DFT results

Crystal  Space group  Case  Method  Remark  Result
CrNi2AuN  P4/mmm  -  PBEsol  not the ground state  calculated energy band gap 0.00 eV
SmAgPb intermetallic  P63mc  -  rMS-RPBEl  -  spin polarization near EF 82.55 %; maximum local spin moment 5.432 Bohr magnetons
CoNi4Al5 intermetallic  P3m1  under 2 GPa pressure  AM05  -  density of electronic states g(E) within roughly 0.2 eV on either side of the Fermi level 0.714 states/eV per atom; spin polarization near EF -22.95 %; maximum local spin moment 1.095 Bohr magnetons
C6H12O6Re2S2  P-1  under 8 GPa pressure  DD-PBE0  -  calculated smallest valence-to-conduction band gap at the same k-point 2.780 eV
CrMnAs2  Pmn21  +0.5% biaxial strain in the (100) plane  HSE06  doubtful: it relaxed to a cell whose proportions differ from the given one's by over 8%  density of electronic states g(E) within roughly 0.2 eV on either side of the Fermi level 0.246 states/eV per atom; spin polarization near EF 89.62 %; maximum local spin moment 4.165 Bohr magnetons; total energy per atom referenced to zero strain 0.481 meV/atom; ⟨σ∥⟩ (tension positive) 0.816 GPa
Li3In2 intermetallic  R-3m  (0001) in-plane biaxial strain of +1%, no out-of-plane cell relaxation  LAK  -  density of electronic states g(E) within roughly 0.2 eV on either side of the Fermi level 0.196 states/eV per atom
ordered ScZr0.5Ti0.5Co2  P4/mmm  (100) in-plane biaxial strain of +3.6%, no out-of-plane cell relaxation  MACE-MPA-0 (machine-learned potential)  -  total energy per atom referenced to zero strain 33.55 meV/atom; ⟨σ∥⟩ (tension positive) 9.202 GPa
ordered In0.2Al0.8P0.8As0.2  Imm2  -  SOGGA11  -  bulk elastic modulus 81 GPa